Computed values

Ge(100)-(2×1), with one H on each dimer atom, reaction Ge-H* + ZrCl4 → Ge-ZrCl3* + HCl (ligand exchange on a hydrogen-ended surface), 1.28 nm² cell
functional: RPBE//r2SCAN+rVV10
remark: not checked against measurements
energy barrier measured from the adsorbed state: 1.35 eV
energy of the transition state above the separated reactants: 1.86 eV
backward barrier from the adsorbed products: 0.23 eV
max(E_j − E_i) over all states i and later states j of the reaction path, including the desorbed state: 1.86 eV